HSE06 hybrid DFT gives oxygen vacancy near the Al2O3/GaN(0001) interface (3.2 Å inside the a-Al2O3 layer, measured from interface 2 with the N-face (000-1) of GaN, site bonded to 3 Al atoms) (remark: one site in one model; shallow levels aren't counted; includes a wider rearrangement of the stack; a lower structure may be missing) a stable charge with the Fermi level at the VBM of GaN of 2 e and a stable charge with the Fermi level at the CBM of GaN of 0.00 e. r2SCAN meta-GGA gives a Ga dangling bond (backed by three N) with Si in place of the Ga near the interface of SiO2 on the polar faces of GaN (0.6 Å inside GaN from interface 1, SiO2/GaN on the (0001) Ga face) (remark: one site in one model; shallow levels aren't counted) a stable charge with the Fermi level at the VBM of GaN of 2 e and a stable charge with the Fermi level at the CBM of GaN of 0.00 e. HSE06 hybrid DFT gives interstitial H near the interface of Si3N4 on the polar faces of GaN (0.2 Å into the amorphous Si3N4 from interface 2, the N face, (000-1), of GaN against Si3N4, bonded to 1 N at charge +1, bonded to 1 N at charge -1) (remark: one site in one model; shallow levels aren't counted; the H stays a proton, with its electrons on the stack's own atoms; its depth differs with its charge) a stable charge with the Fermi level at the VBM of GaN of 1 e and a stable charge with the Fermi level at the CBM of GaN of -1 e. HISS predicts that a Ga dangling bond (backed by three N) near the interface of Al2SiO5 on GaN(0001) (0.8 Å into the GaN from interface 1, the Ga face, (0001), of GaN against Al2SiO5) (remark: one site in one model; shallow levels aren't counted) has a stable charge with the Fermi level at the VBM of GaN of 1 e and a stable charge with the Fermi level at the CBM of GaN of 0.00 e. HISS gives an N vacancy with added F near the interface of pseudomorphic Al0.25Ga0.75N on GaN(0001) (1.6 Å inside GaN from interface 1, Al0.25Ga0.75N/GaN on the (0001) Ga face) (remark: one site in one model; shallow levels aren't counted) a stable charge with the Fermi level at the VBM of GaN of 2 e and a stable charge with the Fermi level at the CBM of GaN of 0.00 e.